Computed values

Q: What does HSE give for a H interstitial next to substitutional Zn on the Al site (H<sub>i</sub>–Zn<sub>Al</sub>) in corundum (Al<sub>2</sub>O<sub>3</sub>) (q = +2, S = 1, approximate C1 symmetry)?
A: The summed spin population Σρ(Al) is -0.04 electrons, the summed spin population Σρ(H) is 0.00 electrons, the summed spin population Σρ(O) is 2.04 electrons and the summed spin population Σρ(Zn) is 0.00 electrons.